DFT results

Ga₂O₇Si₂ in P2₁/c
functional: hybrid DFT (HSE06)
formation energy: -2.4 eV atom⁻¹